α-AlF3(01-12) with one extra AlF3 formula unit, ligand transfer F* + NbCl5 → Cl* + NbFCl4, which hands Cl to the added Al atom (originally bonded to 5 F), in-plane supercell area: 1.92 nm2 by r²SCAN+rVV10 (remark: not checked against measurements) => energy of the deepest well located, relative to the separated reactants -1.94 eV, reaction energy from the most strongly bound state found to the separated products 2.01 eV